DFT results

amorphous InGaZnO4 quenched at 270 K/ps, In atom (with a share of the trapped electrons; neighbours O at 2.07, 2.09 and 2.21 Å; nearest metal Zn at 2.63 Å; 1.83 Å from the defect) at an O vacancy holding one H (charge -1; as H on metal; the missing O was bonded to 2 In, 1 Ga and 1 Zn; nearest metals Zn at 1.8 Å, In at 1.8 Å, Ga at 1.9 Å, In at 2.7 Å and Ga at 3.3 Å) | r²SCAN (remark: a learned potential made the glass; it may ionize in a larger cell; metals trap two of the electrons, and in HSE06 such forms are almost never as stable as charge +1; includes a lasting rearrangement of the glass) | defect-induced increase in the s-electron population of the atom's sphere: 0.23